CuCoSe₆ (space group P1̄) / DFT-r2SCAN / states at the Fermi level 0.12 per eV per atom
Ca₃AuSb (space group P2₁/m) / r2SCAN+rVV10 / states at the Fermi level 0.34 per eV per atom
ScMg₆Zr (space group P4/mmm) / DFT-r2SCAN / states at the Fermi level 0.26 per eV per atom
Ba8Bi5S (space group I-4) / r2SCAN+rVV10 / states at the Fermi level 0.62 per eV per atom
Ba₅Mg₄Zn₄ (space group I4/m) / DFT-r2SCAN / states at the Fermi level 0.77 per eV per atom
NiRh3 (space group Pmmm) / DFT-r2SCAN / states at the Fermi level 1.39 per eV per atom
SrYIn (space group I4/mmm) / DFT-r2SCAN / states at the Fermi level 0.24 per eV per atom
Co₇Ga₃ (space group C2/m) / DFT-r2SCAN / states at the Fermi level 0.48 per eV per atom
Ca₂Pt₃Si (space group R3̄m) / DFT-r2SCAN / states at the Fermi level 0.44 per eV per atom
SrNiAsH (space group P4/nmm) / DFT-r2SCAN / states at the Fermi level 0.42 per eV per atom
Sc₄HfGa₅ (space group P4/mmm) / DFT-r2SCAN / states at the Fermi level 0.58 per eV per atom
Sc₅Ru₄Cu (space group P4/mmm) / DFT-r2SCAN / states at the Fermi level 0.52 per eV per atom